Simulation summary

Within r2SCAN, interstitial N in Sc-Ru-Zn compound Sc3Ru2Zn (space group P4/mmm, No. 123) is found to have a N–host binding energy for a single guest atom of 1.40 eV, a relaxation volume Ω_rel of an interstitial nitrogen atom of 8.7 Å³ and a total magnetic moment of the cell with one extra N atom relative to the pristine cell of 0.00 μ_B.
Within r2SCAN, interstitial N in MgB7 (magnesium boride) (space group Imma, No. 74) (remark: may include the filling of a band) is found to have a N–host binding energy for a single guest atom of 0.33 eV.
Interstitial N in Ca2ScO3 (calcium scandium oxide) (space group Immm, No. 71) was studied in r2SCAN (remark: with the framework broken), where its N–host binding energy for a single guest atom equals 1.60 eV.
Interstitial N in thortveitite-type Sc2Ge2O7 (space group C2/m, No. 12) was studied in r2SCAN (remark: with the framework broken), where its N–host binding energy for a single guest atom equals -3.76 eV.